First-principles data

TS for N penetration into the Si/Ti-terminated Ti₅Si₃(0001) surface, N overlayer of areal density 4.2 nm⁻² (2 atoms per cell), most weakly held atom between its optimal sites on the surface and no more than 2.15 Å beneath it, remainder left adsorbed / rev-vdW-DF2 (remark: a whole plane shifted sideways, so it may depend on the slab's size; rough, as the saddle is mainly a motion of other atoms) / vibrational frequency of N in the fixed host (lower of two modes across the path) 359 cm⁻¹ / vibrational frequency of N in the fixed host (higher of two modes across the path) 772 cm⁻¹
activated complex for nitrogen diffusion into the (100) face of rhodium, 10.4×10¹⁴ N atoms/cm² adlayer (6 per cell), weakest-bound atom, others on the surface, between most stable sites at ≤ 2.15 Å and 2.15–4.3 Å depth / rev-vdW-DF2 (remark: a whole plane shifted sideways, so it may depend on the slab's size) / vibrational frequency of N in the fixed host (lower of two modes across the path) 638 cm⁻¹ / vibrational frequency of N in the fixed host (higher of two modes across the path) 724 cm⁻¹
activated complex for nitrogen diffusion into the (101̄0) face of ruthenium, 10.1×10¹⁴ N atoms/cm² adlayer (7 per cell), weakest-bound atom, others on the surface, between most stable sites at ≤ 2.15 Å and 2.15–4.3 Å depth / rev-vdW-DF2 (remark: the saddle leads to a state with another adatom moved) / vibrational frequency of N in the fixed host (lower of two modes across the path) 720 cm⁻¹ / vibrational frequency of N in the fixed host (higher of two modes across the path) 827 cm⁻¹
atomic N on the Si-terminated TaSi2(10-12) surface, the most weakly bound atom of an adsorbed layer of 4.9 N atoms/nm² (5 per cell), with the others left on the surface, most stable site / rev-vdW-DF2 / vibrational frequency of N in the fixed host (lowest of three modes) 394 cm⁻¹ / vibrational frequency of N in the fixed host (middle of three modes) 447 cm⁻¹ / vibrational frequency of N in the fixed host (highest of three modes) 659 cm⁻¹
one additional N atom incorporated in an amorphous W₄N matrix, one model cell, minimum-energy site, neighbouring W atoms at 2.03, 2.06, 2.13, 2.14 and 2.16 Å / r2SCAN (remark: a learned potential made the glass) / vibrational frequency of N in the fixed host (lowest of three modes) 493 cm⁻¹ / vibrational frequency of N in the fixed host (middle of three modes) 527 cm⁻¹ / vibrational frequency of N in the fixed host (highest of three modes) 719 cm⁻¹